Calculated properties

aluminum gallium antimonide (AlGaSb2) (C222) | LDA (remark: doubtful: it includes the strain energy of another functional's geometry) | ΔH_f: 0.02 eV atom⁻¹
CuGaGe2O6 (R3), In-on-Ge substitution (In_Ge) (site 1 of 2), substituted fraction x = 1/8 | LDA | unit-cell edge length a: 5.005 angstrom | lattice constant c: 13.24 angstrom | mean distance between the dopant and its 6 nearest neighbours: 2.106 angstrom | volume change per atom: 2.224 %